AuF$_{2}$ (space group Cmce), two-dimensional crystal, 2 layers thick; r2SCAN+D4; energy of cleavage 0.39 J/m^2
HfSbTe$_{4}$ (space group C2/m), two-dimensional crystal, number of layers: 1; rVV10; energy of cleavage 0.42 J/m^2
Bi$_{2}$Sb$_{4}$SeTe$_{8}$ (space group Cm), two-dimensional crystal, number of layers: 1; PET-OMat-S+D3(BJ) (machine-learned potential); energy of cleavage 0.38 J/m^2
WMo$_{2}$S$_{6}$ (space group Cm), two-dimensional crystal, 2 layers thick; rVV10; energy of cleavage 0.47 J/m^2
SbSe (space group C2/m), two-dimensional crystal, number of layers: 1; rev-vdW-DF2; energy of cleavage 0.37 J/m^2
ScHCl (space group R-3m), sheet, 3 layers; vdW-DF-C09; energy of cleavage 0.35 J/m^2
NbW$_{2}$MoS$_{8}$ (space group Pm), two-dimensional crystal, number of layers: 1; rVV10; energy of cleavage 0.50 J/m^2
MoSTe (space group Imm2), two-dimensional crystal, 2 layers thick; r2SCAN+rVV10; energy of cleavage 0.34 J/m^2
Sb2SSeTe (space group C2/m), sheet, 3 layers; MACE-MPA-0+D3(BJ) (machine-learned potential); energy of cleavage 0.36 J/m^2
LiTlCl$_{4}$ (space group C2/m), two-dimensional crystal, 2 layers thick; r2SCAN+D4; energy of cleavage 0.15 J/m^2
As (space group P-3m1), sheet, 1 layer; rVV10; energy of cleavage 0.37 J/m^2
ZrSnSSe$_{3}$ (space group Pm), two-dimensional crystal, number of layers: 1; SevenNet-0+D3(BJ) (machine-learned potential); energy of cleavage 0.35 J/m^2
La$_{2}$SeF$_{2}$Cl$_{2}$ (space group R$\bar{3}$m), two-dimensional crystal, number of layers: 1; vdW-DF2; energy of cleavage 0.26 J/m^2
Hf3Zr2Se10 (space group C2/m), sheet, 1 layer; MACE-MPA-0+D3(BJ) (machine-learned potential); energy of cleavage 0.43 J/m^2
AgBrCl (space group Cm), two-dimensional crystal, 4 layers thick; rVV10; energy of cleavage 0.35 J/m^2
SiTe (space group R-3m), sheet, 2 layers; r2SCAN+rVV10; energy of cleavage 0.31 J/m^2